* Rh atom dissolved interstitially in amorphous MgAl2O4, in the +2 charge state, mean over the most stable site of each cell: DFT (r2SCAN) (remark: a learned potential made the glass) Bader partial charge of rhodium 0.91 e, total spin moment M_tot 1 μB
* hexagonal MoP [P-6m2, hexagonal], vacancy-assisted rhodium migration, substitutional on the P site, paired with V_P: DFT (r2SCAN) QTAIM (Bader) net atomic charge of Rh at the saddle point -0.66 e, local magnetic moment on Rh in the transition state 0 μB, saddle-point relaxation volume 2.0 Å3, closest Rh-Mo contact in the saddle-point configuration 2.51 Å, closest Rh-P contact in the saddle-point configuration 3.14 Å
* bare Rh(111), surface Rh atom (bonded to H and 9 Rh, and to Si of the adsorbate; 0.1 Å above the adsorbate-free surface's top heavy atom) beside the adsorbed product of the step SiH2Cl* → SiH2* + Cl* (earlier: SiH2Cl2 dissociates at its bond to Cl), coverage 1.01 per nm²: r2SCAN on r2SCAN+rVV10 geometries (remark: the product may have lower forms) atoms-in-molecules (AIM) charge on Rh in the ground state -0.31 e, atoms-in-molecules (AIM) charge on Rh with the core vacancy present and its charge counted -0.36 e
* hexagonal WC [P-6m2, hexagonal], interstitial rhodium diffusion: DFT (r2SCAN) QTAIM charge of Rh in the ground-state configuration -0.59 e, magnetic moment of the rhodium atom in the minimum-energy configuration 0 μB, ground-state relaxation volume 21.7 Å3, shortest Rh–C interatomic distance in the most stable configuration 1.90 Å, shortest Rh–W interatomic distance in the most stable configuration 2.33 Å
* low-density a-SiO2 with one extra Rh atom, in the -1 charge state, mean over the most stable site of each cell: DFT (r2SCAN) (remark: the glass is a bond-switching model) Bader partial charge of rhodium -0.53 e, total spin moment M_tot 0.0 μB
* Nb [Im-3m], interstitial Rh: DFT (r2SCAN) partial charge on rhodium from Bader analysis -1.51 e, local magnetic moment on Rh 0 μB, relaxation volume 23.1 Å3, shortest Rh-Nb interatomic distance 2.32 Å
* an extra Rh atom in amorphous La2Si2O7, charge +2, mean over cells' lowest sites: DFT (r2SCAN) (remark: a learned potential made the glass) Bader partial charge of rhodium 0.95 e, total spin moment M_tot 1 μB
* trigonal Ta2N [P-31m, trigonal], Rh_N, most favorable crystallographically distinct site: DFT (r2SCAN) partial charge on rhodium from Bader analysis -1.59 e, local magnetic moment on Rh 0 μB, relaxation volume 16.0 Å3, shortest Rh-Ta interatomic distance 2.30 Å
* TiSi [Pnma], Rh on Ti's site: DFT (r2SCAN) partial charge on rhodium from Bader analysis -0.67 e, local magnetic moment on Rh 0 μB, relaxation volume -2.0 Å3, shortest Rh-Si interatomic distance 2.50 Å, shortest Rh-Ti interatomic distance 3.21 Å
* an extra Rh atom in amorphous sp²-bonded BN, charge +1, mean over cells: DFT (r2SCAN) (remark: the glass is a bond-switching model; a saddle is unconfirmed) Bader atomic charge of Rh at the TS of the hop 0.34 e, total magnetisation at the diffusion saddle point 0.0 μB, shortest interatomic distance to Rh at the migration transition state 1.98 Å, strain energy of the amorphous host at the migration saddle point 0.28 eV